With r2SCAN, we obtain for the recoil ejection of F from the surface of Mo(110), with half a layer of O in threefold hollows (2×1), then modified (added F: 3.6 per nm²) (kick along the outward normal to the F atom, which has 3 F-Mo bonds to the surface and is outermost, 1.12 nm² cell at 0 K) a mean length of its F-Mo bonds to the surface (before the kick) of 2.24 Å, a Bader charge of the kicked F (before the kick) of -0.68 e and a mean Bader charge of the Mo bonded to it (before the kick) of 0.60 e.